Calculated properties

At the HSE06@PBE level, trigonal SnSi₅C₆ (space group P3m1, no. 156) shows a calculated smallest valence-to-conduction band gap at the same k-point of 3.436 eV.

According to WC, tetragonal ordered Sn₀.₁₂₅Ge₀.₁₂₅Si₀.₇₅ (space group P4̄2m, no. 111) ([110] axis strained by +2.25%, remaining dimensions unchanged) (remark: doubtful: the gap is so narrow that the bands may be crossed or inverted) has a calculated smallest valence-to-conduction band gap at the same k-point of 0.136 eV.